Calculated properties

1. elementary step CCHCH2CCCH2CH2CO* + * → CCHCHCCCH2CH2CO* + H* on Ru(0001): optB88-vdW//rev-vdW-DF2 (remark: not checked against measurements) reaction energy (each species adsorbed separately) -0.03 eV
2. Rh(CH3C(O)CHC(CH2)O)(acac) dissociation to Rh(acac) + CH3C(O)CHC(CH2)O (all species adsorbed on Rh(111)), acac: acetylacetonate: rev-vdW-DF2 (remark: this method puts whole depositions too far uphill) reaction energy (each species adsorbed separately) 0.93 eV
3. decomposition of chemisorbed or physisorbed NH3 to surface-bound NH2 and H on Al/Ni-terminated NiAl(110): rev-vdW-DF2 (remark: not checked against measurements) reaction energy (each species adsorbed separately) 0.12 eV
4. hydrogenated silicon-rich silicon nitride (SRN, a-SiN:H, H atomic fraction 13%) represented by Si52N56H16, reaction Si-N + H2O → Si-OH + H-N of one molecule with one Si-N bond, at a typical 1.71 Å bond making Si–N–Si angles of 105° and 117°, target Si bonded to 4 N, leaving N to 3 Si: r2SCAN+rVV10 (remark: this method missed its lab check on reaction energies; the glass is a bond-switching model; other bonds change too; the attacked bond doesn't fully break) reaction energy (from the free gas and the empty glass, negative if favourable) 0.22 eV